Calculated properties

compound  space group  case  functional  remark  result
Ta2Mo2Se5Te3  P3m1  neutral Se vacancy (site 2 of 5), 36-atom cell  r²SCAN+rVV10  -  mean outward NN displacement Δr around the defect -0.086 angstrom; maximum host-atom displacement 0.098 angstrom
Cu2MnGeS4  I-42m, tetragonal  Cd-for-Cu substitution, on 1 of 8 sublattice sites  DFT-PBEsol  -  mean density of states in a window of roughly ±0.4 eV centred on E_F 0.156 states/eV per atom; spin polarization ratio near the Fermi energy -55.52 %; net spin magnetic moment per cell 19 μ_B; largest local spin magnetic moment μ_spin 3.902 μ_B
KTaS5  P21/c, monoclinic  neutral K monovacancy (9-fold site), 56-atom simulation cell, with respect to the elemental phases  DFT-HSE06  doubtful: it includes the strain energy of another functional's geometry  E_f 3.89 eV
Pt9Sn2Sb  P4/mmm  Al substituting for Pt (site 2 of 4), 1 in 18  DFT-PBEsol  -  c lattice constant 12.53 angstrom; mean distance between the dopant and its 12 nearest neighbours 2.808 angstrom; relative change in volume per atom 0.942 %